Computed values

An O vacancy holding one H (charge 0; as H on metal; the missing O was bonded to 1 In, 1 Ga and 1 Zn; nearest metals In at 2.0 Å, Zn at 2.1 Å, Ga at 2.5 Å, Ga at 3.2 Å and Zn at 3.5 Å) in amorphous In-Ga-Zn-O (In:Ga:Zn = 1:2:1) was studied in LAK on r2SCAN geometries (remark: not checked against measurements; a learned potential made the glass; this form is never the stable one in HSE06), where its standard deviation of the complete electron paramagnetic resonance line shape from hyperfine coupling to indium, gallium and hydrogen nuclei equals 135.1 mT, its standard deviation of the full EPR spectrum due to In, Ga and H hyperfine splittings excluding the largest-contributing nucleus equals 55.6 mT and its fractional spin participation ratio in a supercell of approximately 170 atoms equals 0.044.

Within HISS + one-dimensional multiphonon theory with HSE06 coupling, the silicon vacancy in sinoite (disilicon dinitride oxide) (M<sub>tot</sub> = 1 μ_B at q = +1, M<sub>tot</sub> = 0 μ_B at q = 0) (remark: near or past the s-wave limit, so it only shows fast capture; such values missed their lab check badly, and real capture can be far faster) is found to have a hole capture cross section by direct multiphonon emission at 300 K for the defect in charge state 0 of 3.7e-15 cm².

Within HSE06 (relaxed in HSE06), the nitrogen-on-oxygen substitutional defect in InGaZnO<sub>4</sub> (amorphous) (on a host O site, original nearest neighbours Ga (1.89 Å), Ga (1.89 Å) and In (2.20 Å)) (remark: a learned potential made the glass; not checked against measurements, and a related check on crystals missed; one site in one model) is found to have a (0/+) charge transition level below the CBM of 0.72 eV, a (-/0) charge transition level below the CBM of 0.64 eV, a (-/+) charge transition level above the VBM of 1.76 eV, a (0/+) charge transition level above the VBM of 1.72 eV and a (-/0) charge transition level above the VBM of 1.80 eV.

Within r2SCAN + Boltzmann transport with a constant mean free path, hexagonal LaPd<sub>5</sub> (space group #191) (cell and coordinates from the r²SCAN meta-GGA) (remark: this method missed its lab check) is found to have a 1/(e·abs(mean R<sub>H</sub>)) at 295 K of 2.30 ×10²² cm⁻³ and a μ<sub>H</sub>/λ at 295 K (mean free path λ in nm) of 2.29 cm²/Vs.

gaseous Ru(dmbd)(CO)3 (name: tricarbonyl(2,3-dimethylbutadiene)ruthenium) was studied in ωB97M-V//ωB97X-D3(BJ), where its positive-ion energy change on relaxing from the neutral's geometry equals -0.74 eV.

Within r²SCAN, Sn-substituted Pca2₁ ZrO<sub>2</sub>, 18.8% of cation sites (σ = 0, one Zr<sub>26</sub>Sn<sub>6</sub>O<sub>64</sub> SQS supercell, coherent polarization reversal with polar/spacer layer exchange) (remark: the same calculation in r2SCAN+rVV10 missed its lab check; real films switch at far lower fields) is found to have an intrinsic E<sub>c</sub> from the steepest slope of the path (forward) of 5.9 MV/cm and an intrinsic switching field from the maximum slope of the energy path, backward of 6.3 MV/cm.

Within HSE06, substitutional N on the O site in amorphous In-Ga-O (In:Ga = 3:1) (threefold O site in the pristine host, with Ga at 1.82 Å and In at 2.23 and 2.24 Å) (remark: a learned potential made the glass; not checked against measurements, and a related check on crystals missed; a single hole may be bound too weakly; one site in one model) is found to have a (0/+) charge transition level below the CBM of 0.41 eV, a (-/0) charge transition level below the CBM of 0.54 eV, a (0/+) charge transition level above the VBM of 1.86 eV and a (-/0) charge transition level above the VBM of 1.73 eV.

Within r2SCAN+rVV10, one Mn atom on free-standing monolayer 1T-HfSe2 with one Se vacancy in the upper face (remark: this method missed its lab check) is found to have a binding energy at the global-minimum site with respect to the free atom, positive if bound of 2.57 eV, an energy of the transition state for crossing the sheet, with the free atom as zero of -1.07 eV, a lowest-energy-site energy with respect to bulk manganese of 0.88 eV, a relative energy of the pass-through transition state (zero: Mn atom in its bulk) of 2.39 eV, a most favourable site energy, adatom on the perfect sheet taken as zero of -0.50 eV and an energy difference between the penetration transition state and an adatom on the pristine sheet, positive if the transition state is higher of 1.01 eV.

the gas-phase reaction ReBr4 → ReBr3 + Br was studied in a collision-limit estimate on PBE0-D3(BJ) (remark: not checked against measurements; a ground state's spin is unsure), where its upper limit of log10 k∞ (k∞ in s⁻¹) at 200 °C equals -11.5, its upper limit of log10 k∞ (k∞ in s⁻¹) at 300 °C equals -6.5 and its upper limit of log10 k∞ (k∞ in s⁻¹) at 400 °C equals -3.0.

Within r2SCAN-D4//ωB97X-D3(BJ), the gas-phase dissociative ionization e⁻ + n-C4H10 → CH3CHCH2CH3⁺ + H + 2 e⁻ (parent molecule: butane) is found to have a 0 K thermochemical threshold energy of 11.16 eV.

The jump of one solute Sb atom into a neighboring Al vacancy in cubic aluminium (Al) (space group #225) (d = 2.83 Å, Δ(x, y, z) = (0, 0.5, 0.5) in fractional coordinates) was studied in PBEsol (remark: not checked against measurements), where its saddle-point energy relative to the initial state equals 0.29 eV.

Within PBEsol on r2SCAN geometries, Na on Hf's site in HfN (space group Fm-3m) (rich limits set by the pure elements or spontaneous vacancies, ignoring other compounds) (remark: not checked against measurements) is found to have an E<sub>sol</sub>(Na), Hf-rich, μ_Na = E<sub>bulk</sub>(Na) of 1.47 eV and an E<sub>sol</sub>(Na), N-rich, μ_Na = E<sub>bulk</sub>(Na) of -0.43 eV.

the reaction Pt(MeCp)(CH3)3* + H* → Pt(CH3)3* + MeCpH* on Si-terminated PtSi(011) (axes b < a < c) (MeCpH: 1-methylcyclopentadiene) was studied in optB88-vdW//rev-vdW-DF2 (remark: this method puts whole depositions too far uphill), where its Δ<sub>r</sub>E for separately adsorbed species equals -2.01 eV.

O in-diffusion at Si-terminated C54 TiSi<sub>2</sub>(111) (axes a < b < c, the most weakly bound atom of an adsorbed layer of 4.4 O atoms/nm² (3 per cell), with the others left on the surface, from its most stable site on the surface to that up to 2.15 Å deep) was studied in RPBE + harmonic transition-state theory on rescaled rev-vdW-DF2 geometries and vibrations (remark: not checked against measurements; the clean surface is partly reconstructed), where its log₁₀ rate constant (s⁻¹) at 200 °C equals -2.8, its log₁₀ rate constant (s⁻¹) at 300 °C equals -0.1 and its log₁₀ rate constant (s⁻¹) at 400 °C equals 1.8.

the boron–scandium neutral-atom pair in isolation (lowest-energy state found, separate α and β spatial orbitals) was studied in scalar-relativistic CCSD(T) (remark: unlike r2SCAN's), where its N↑ − N↓ at 0.15 Å separation equals 0.00 and its N↑ − N↓ at 0.2 Å separation equals 0.00.

Within r²SCAN, an O atom (bonded to 3 In and 1 Zn; 3.37 Å from the defect) at an O vacancy (charge 0; the missing O was bonded to 4 In; nearest metals In at 1.9 Å, In at 2.1 Å, In at 2.2 Å, In at 2.4 Å and Zn at 3.5 Å) in a-InZnO (In:Zn = 1:1) (remark: not checked against measurements; a learned potential made the glass; it may ionize in a larger cell; with the core hole its sign may differ) is found to have an O 1s binding energy shift in the initial-state approximation, relative to the O mean in the pristine film of -0.36 eV and an initial-state O 1s core-level binding energy shift relative to the same atom in the defect-free structure of -0.15 eV.

Within r2SCAN+rVV10 with HSE06 band edges, iron at an interstitial site in h-boron nitride (remark: a lower state may be missing; such peaks were too low in GaN) is found to have a peak emission energy E<sub>em</sub> for hole capture at charge 0 (if radiative) of 2.61 eV.

wz-AlN:Mg,Hf with 8.33% Mg and 8.33% Hf as percentages of all cation sites ((0001) film, -3% epitaxial strain, one Al<sub>40</sub>Mg<sub>4</sub>Hf<sub>4</sub>N<sub>48</sub> SQS supercell) was studied in r²SCAN (remark: not checked against measurements), where its a lattice parameter equals 3.080 angstrom and its lattice constant c equals 5.112 angstrom.

Ti(CH3NCH2)(N(CH3)2)3 adsorbed on Al-terminated Al3Ti(110) was studied in RPBE//rev-vdW-DF2 (remark: the same calculation in rev-vdW-DF2 missed its lab check), where its formation energy relative to Ti(s), CH<sub>4</sub>(g), NH<sub>3</sub>(g) and H<sub>2</sub>(g) equals 8.66 eV.

Within B2GP-PLYP-D3(BJ)//ωB97X-D3(BJ), the gas-phase dissociative ionization e⁻ + IrCp(CO)(PF3) → Ir(CO)(PF3)⁺ + Cp + 2 e⁻ (remark: not checked against measurements) is found to have a 0 K thermochemical threshold energy of 12.72 eV.

The removal of one surface atom as SiCl4(g) on NH<sub>2</sub>/NH-terminated a-Si<sub>3</sub>N<sub>4</sub> with 6.9 HCl/nm² adsorbed (rearranged structure) (1.16 nm² supercell) was studied in HSE06//r2SCAN+rVV10 (remark: not checked against measurements; a rebuilt layer, which a real surface needn't reach; an upper bound; one patch of a glass that a learned potential made), where its lowest removal energy found among the sites, with any ligands supplied by the surface equals 3.24 eV.

Within r2SCAN+rVV10//rev-vdW-DF2, MoH on the Si-terminated (110) surface of Mo<sub>5</sub>Si<sub>3</sub> (remark: the same calculation in rev-vdW-DF2 missed its lab check) is found to have an E<sub>form</sub> (ref. Mo(s), H<sub>2</sub>(g)) of 0.93 eV.

Chromium incorporated on the gallium sublattice in β-gallium sesquioxide (gallium site having 6 oxygen neighbours, mean distance 2.00 Å, excess of spin-up over spin-down worth 1 μB at charge +2 and 2 μB at charge +1, charge +2 relaxed to a metastable form) was studied in DD-r2SCAN (remark: may be a broken-symmetry spin state; such values missed their lab check), where its Franck–Condon shift d<sub>FC</sub> in charge state +2, from the geometry of charge state +1 equals 1.02 eV, its HR factor, q = +2, starting at the q = +1 geometry equals 24, its ħΩ (charge +2, +2/+1 configuration coordinate) equals 35 meV, its Franck–Condon shift d<sub>FC</sub> in charge state +1, from the geometry of charge state +2 equals 1.57 eV, its HR factor, q = +1, starting at the q = +2 geometry equals 39 and its ħΩ (charge +1, +2/+1 configuration coordinate) equals 37 meV.

Within PBE0-D3(BJ)/SMD//B3LYP-D4, aq. Cl<sub>2</sub> oxidation of In(OH)<sub>2</sub>(H<sub>2</sub>O)-AsH<sub>2</sub> (In-As bond, InAs cluster model) (3 more waters included explicitly, 1 mol dm⁻³ etchant, oxidation proceeds stepwise) (remark: this method missed its lab check; the metal has fewer neighbors than in many solids, so may react far more easily than its film; the metal may hold too few waters; ωB97M-V's barriers on metals are below measured ones) is found to have a Gibbs energy of activation at 25 °C taken as the largest increase from the reactants or any preceding minimum of 13.6 kJ/mol and a common logarithm of the transition-state theory (TST) rate per bond per second in 1 molar etchant at 25 °C of 10.4.